Crystal & Space group & Functional & Remark & Result \\
\hline
orthorhombic SrIrGa$_{2}$ & #63 & r²SCAN & - & electronic density of states N(E$_{F}$) with SO coupling 0.46 per eV per atom \\
cubic TaCo$_{4}$Cu & #216 & r²SCAN & - & shortest Co–Co distance 2.34 Å; nearest-neighbour bond length d(Co–Cu) 2.74 Å; nearest-neighbour bond length d(Ta–Co) 2.74 Å \\
tetragonal TiNi$_{4}$Al$_{5}$ & #123 & r²SCAN & metallic, and in good metals electrons carry most of the heat & κ$_{e}$ (Wiedemann–Franz, 300 K) 57 W/mK; bulk modulus divided by modulus of rigidity 1.96; compressional wave velocity 7.00 km s⁻¹; transverse sound velocity 3.86 km s⁻¹; Debye velocity 4.30 km s⁻¹; θ$_{Debye}$ 551 K; κ$_{ph}$,min 1.5 W/mK \\
tetragonal Fe$_{3}$NiAl$_{4}$ & #123 & r²SCAN & - & nearest-neighbour bond length d(Ni–Al) 2.47 Å; nearest-neighbour bond length d(Fe–Al) 2.62 Å \\